DFT results

1. BN in F-43m, C on N's site next to a vacancy of N, charge +1, Cs symmetry, local vibrational mode: the only one, mainly a stretch of B-C: r2SCAN meta-GGA (remark: may lie within the host's longitudinal optical band) harmonic vibrational wavenumber 1351 cm⁻¹, harmonic vibrational wavenumber after ¹²C → ¹³C isotopic substitution of the defect's C 1330 cm⁻¹, ω_harm (¹¹B → ¹⁰B at one B site 1.49 Å from the defect C) 1378 cm⁻¹